Calculated properties

At the RPBE against the same mixture relaxed again level, tetragonal ordered MnHg0.5Cd0.5 (I4/mmm) (compare: mixture) shows an energy above the competing-phase mixture (RPBE) of 256 meV per atom.